| Compound | System | Functional | Remark | Relative enthalpy at 298 K (vs. separated reactants) [kJ/mol] |
|---|---|---|---|---|
| intermediate of the gas-phase ligand exchange In(CH3)3 + Al(N(CH3)2)3 → In(N(CH3)2)(CH3)2 + Al(N(CH3)2)2(CH3) | total spin 0, having both the existing and the new bonds | r2SCAN-D4//ωB97X-D3(BJ) | not checked against measurements | -103.4 |
| pre-reaction complex of the gas-phase ligand exchange NiCl₂ + AlH(CH₃)₂ → NiHCl + Al(CH₃)₂Cl | total spin 1 | r2SCAN-D4//ωB97X-D3(BJ) | not checked against measurements | -123.2 |
| gas-phase ligand-exchange intermediate (reactants ScBr₃ + Al(C₂H₅)₃, products Sc(C₂H₅)Br₂ + Al(C₂H₅)₂Br) | total spin 0, having both the existing and the new bonds | r2SCAN-D4//ωB97X-D3(BJ) | not checked against measurements | -152.6 |
| the reactant complex of the gas-phase protolysis RhCl(PF3)2 + (CH3)3CNH2 → Rh((CH3)3CNH)(PF3)2 + HCl | singlet | PBE0-D3(BJ)//ωB97X-D3(BJ) | not checked against measurements | -166.9 |
| the reactant complex of the gas-phase protolysis Ni(dmap)2 + N2H4 → Ni(NH2NH)(dmap) + Hdmap | singlet; Hdmap: 1-dimethylamino-2-propanol, dmap: 1-dimethylamino-2-propoxide | PBE0-D3(BJ)//ωB97X-D3(BJ) | not checked against measurements | -32.8 |
| the product complex of the gas-phase ligand exchange SiH3N(CH3)2 + Ga(CH3)3 → SiH2(CH3)(N(CH3)2) + GaH(CH3)2 | singlet | PW6B95-D3(BJ)//ωB97X-D3(BJ) | not checked against measurements | -87.4 |
| reactant complex of the gas-phase abstraction Rh(EtCp)(CO)2 + O → Rh(cyclo[C(CH2CH2)CHCHCHCH])(CO)2 + OH | total spin 1 | PBE0-D3(BJ)//ωB97X-D3(BJ) | not checked against measurements | -59.4 |
| pre-abstraction complex for Al(C₂H₅)₃ + NH₂ → Al(CH₃CH)(C₂H₅)₂ + NH₃ (gas phase) | spin multiplicity 2 | r2SCAN-D4//ωB97X-D3(BJ) | not checked against measurements | -177.6 |
| the reactant complex of the gas-phase insertion InF3 + SiF2 → In(SiF3)F2 | singlet | PW6B95-D3(BJ)//ωB97X-D3(BJ) | not checked against measurements | -114.7 |